First-principles data

formula; space group; theory; remark; electron band mass [m₀]
monoclinic Mg6TeSe5; C2/m; r2SCAN meta-GGA; doubtful; 0.29